{"formula": "Li2TaNbO6", "sg": "R3", "xc": "PBE", "excess enthalpy over a mechanical mixture of R-3 LiNbO3 and R-3 LiTaO3 [meV per atom]": 1.095}